First-principles data

HSE gives the ordered Ta<sub>0.5</sub>Nb<sub>0.5</sub>W<sub>2</sub>(11-20) surface (space group P-3m1, #164) (6.8 Å film) (remark: doubtful: it includes the strain energy of another functional's geometry) a surface energy of 3.47 J/m².
r2SCAN+rVV10 predicts that Au4CuGa (space group Cmmm) has a density of states within about 0.2 eV of the Fermi level of 0.283 states/eV per atom.
PBEsol+D3(BJ) predicts that Zn at the Cd position (Zn<sub>Cd</sub>) (site 3 of 3) in MgCd<sub>6</sub>Te<sub>7</sub> (space group Cm, #8) (1 in 12) (remark: doubtful: it includes the strain energy of another functional's geometry) has a substitution energy of 0.07 eV.
r2SCAN0 gives P at the O position (P<sub>O</sub>) in bromellite (beryllium monoxide) (4.17% P) a calculated widest gap near the Fermi level of 5.694 eV, a calculated gap between filled and empty levels of 0.000 eV, a net spin moment of the cell of 1 μB and a largest spin moment on one atom of 0.355 μB. Measurements on undoped BeO (P63mc) find a band gap of 10.5 eV.
EAM (force field) predicts that CoPt2Cu (space group R3m) (remark: without LO-TO splitting) has a top optical phonon of 266 cm⁻¹.
AM05 predicts that C at the P position (C<sub>P</sub>) (site 1 of 2) in In<sub>2</sub>Al<sub>2</sub>NP<sub>3</sub> (space group Pmm2, #25) (1 in 12) (remark: doubtful: it includes the strain energy of another functional's geometry) has a substitution energy of 2.48 eV.
vdW-DF3-opt1 gives the antifluorite dilithium oxide(110) surface (4.9 Å film) an electron affinity of 1.94 eV.
LDA gives the SrCuZnGe<sub>2</sub>(100) surface (space group P4/nmm, #129) (4.3 Å film) (remark: doubtful: it includes the strain energy of another functional's geometry) a surface energy of 1.13 J/m².
GGA-PBEsol gives Ti<sub>2</sub>WAl (space group Fm-3m, #225) (remark: doubtful: the average over energy may be far from the value at the Fermi level itself, and can even change the other way) a density of states within about 0.2 eV of the Fermi level of 0.697 states/eV per atom.
r²SCAN predicts that N at the O position (N<sub>O</sub>) in Ba<sub>2</sub>LaIrO<sub>6</sub> (space group R-3, #148) (1 in 18) has a lattice constant a of 6.065 Å, a lattice constant c of 14.92 Å, a mean distance from the doped site to its nearest neighbour of 1.786 Å and a change in volume per atom of 0.466 %.
r²SCAN gives Nb at the Mo position (Nb<sub>Mo</sub>) in Ti<sub>2</sub>Mo<sub>2</sub>Rh (space group I4/mmm, #139) (1 in 10) a lattice constant a of 3.123 Å, a lattice constant c of 15.76 Å, a mean distance from the doped site to its 8 nearest neighbours of 2.728 Å and a change in volume per atom of 0.632 %.
HSE gives ScVAu<sub>4</sub> (space group P4/mmm, #123) a density of states within about 0.4 eV of the Fermi level of 0.325 states/eV per atom, a spin polarisation near the Fermi level of 1.40 % and a largest spin moment on one atom of 2.489 μB.